Mg2ZrTiPd4Bi4 [I-4] by SevenNet-l3i5 (machine-learned potential) (remark: without LO-TO splitting) => maximum zone-center phonon frequency (no LO-TO splitting) 191 cm^-1